Computed values

LDA predicts that In2BN3 (P63mc) has a calculated Eg^dir of 0.557 eV.